First-principles data

With PET-OMat-S (machine-learned potential), we obtain for RuPtNi2Al2 (P4mm) a lowest optical phonon frequency at Γ (imaginary shown as negative) of 103.8 cm^-1.